At the r²SCAN level, a Zn atom (neighbours O at 1.92, 1.94 and 1.95 Å; nearest metal Ga at 2.89 Å; 1.7 Å from the defect) at an O vacancy (charge +1; the missing O was bonded to 2 Ga and 1 Zn; nearest metals Ga at 1.6 Å, Zn at 1.7 Å, Ga at 2.1 Å, Zn at 3.6 Å and Zn at 3.6 Å) in a-InGaZnO4 (cooling rate 3 K/ps) (remark: a learned potential made the glass; this form is never the stable one in HSE06) shows a local s spin magnetization inside the PAW sphere of 0.029 electrons, a p contribution to the atom's net spin in its projector augmented-wave (PAW) sphere of 0.040 electrons and a spin-up minus spin-down d occupation in the atom's PAW sphere of 0.012 electrons.